## 6H-carborundum (P6_3mc), Rh-on-Si substitution
the study of a defect (r2SCAN, against HSE06's band edges) results
defect's formation energy in mid-gap, under the growth that favours it: 4.61 eV